Simulation summary

Within GGA-PBEsol, aluminum on the tin site (site 3 of 3) in Sn3Ge5 (Cm, monoclinic) (sublattice concentration 1/12) is found to have a DOS within ~0.4 eV of EF of 0.139 states/eV per atom.
Within rev-vdW-DF2, gold on the silver site (site 3 of 3) in AlAg (P3m1, trigonal) (8.33% Au-doped) is found to have a DOS within ~0.4 eV of EF of 0.288 states/eV per atom.
A two-dimensional crystal of SnIrS4 (P2/m, monoclinic) (2 ML) was studied in r2SCAN-L, where its EA equals 5.2 eV.
MnSbSe2Br (Pnma) was studied in HSE (remark: not the ground state), where its largest on-site spin moment equals 4.619 Bohr magnetons.